Calculated properties

[vdW-DF3-opt1] Y9Al3SO2 (space group P-3m1): average DOS within approximately ±0.4 eV of the Fermi level = 0.601 states/eV per atom
[DFT (PBEsol)] InGaZnO4 (space group R3m), +0.5% biaxial strain in the (10-10) plane: cell volume per atom = 11.8 Å^3/atom
[DFT (PBEsol)] Sr2IrZn (space group P21/m): cell volume per atom = 26.8 Å^3/atom
[RPA@r²SCAN] Hf2TaB6 (space group P6/mmm): formation enthalpy = -0.91 eV/atom
[r²SCAN+rVV10] Nb4Ni3Rh (space group #47): average DOS within approximately ±0.2 eV of the Fermi level = 0.845 states/eV per atom
[rSCAN] Ru2RhNi2Ga5 (space group #166), +1% uniaxial deformation along [0001]: average DOS within approximately ±0.2 eV of the Fermi level = 0.391 states/eV per atom
[r2SCAN meta-GGA] Ba3Sc2Bi4 (space group #12), under biaxial strain of -0.75% in the (100) plane (remark: doubtful): hole eff. mass (directional harmonic avg.) = 0.920 mₑ
[MACE-MPA-0 (machine-learned potential)] Co4Ni3Ru (space group P2/m): bulk elastic modulus = 222 GPa